β-Cu2V2O7 (space group C2/c) / r2SCAN+U+rVV10 / density: 3.92 g/cc / formation energy with respect to competing phases: 14 meV per atom; vs experiment: density = 3.869 g/cm³ (β (ziesite), calculated from X-ray cell)
Al$_9$CsMg$_7$N$_{16}$Sr$_3$ (space group P1) / r²SCAN / magnetization M: 0.0 μB per atom
Ba$_8$ISb$_5$ (space group I$\bar{4}$) / an optimally tuned hybrid (PBE-based) / optimally tuned α$_{SR}$: 26.2 % / spread of the Wannier function used for tuning: 4.81 Å²
S$_{21}$V$_{11}$ (space group R$\bar{3}$) / r²SCAN / density: 3.46 g/cc / formation energy with respect to competing phases: 31 meV per atom / crystal binding energy relative to isolated atoms: 4.59 eV/atom
CaNi$_{15}$Zn$_{24}$ (space group P$\bar{1}$), (0 0 1) facet, slab: large / r²SCAN / C adsorption energy (r2SCAN): 2.91 eV / O adsorption energy (r2SCAN): -0.72 eV / r²SCAN adsorption energy difference ΔE_C* − ΔE_O*: 3.63 eV
Hf$_2$LuN$_5$Zr (space group Cm) / r²SCAN / bulk modulus K: 148 GPa
Cd$_2$O$_3$Zn (space group Imm2) / HSE06 / atomic volume: 15 Å^3/atom
Ba$_2$Ca$_3$N$_6$Si$_2$ (space group C2/c) / r²SCAN / atomic volume: 16 Å^3/atom
CsSi (space group I4$_1$/a) / r2SCAN+rVV10 / formation energy: -0.1 eV/atom
BaIr4Sb12 (space group Im-3), (100) surface / r²SCAN / surface energy γ: 0.6 J m⁻²
GaGe$_7$N$_{16}$Zn$_8$ (space group P1) / r²SCAN / shear modulus of elasticity: 91 GPa / Young's modulus E: 234 GPa
AgBi8Sc7(BO3)16 (space group P-1) / r²SCAN / calculated band gap with SOC: 0.82 eV